Simulation summary

ordered MoTe₁.₇₅Se₀.₂₅ in Cm, -3.6% isotropic strain within the (100) plane; r²SCAN+rVV10; volume per atom 24 Å³/atom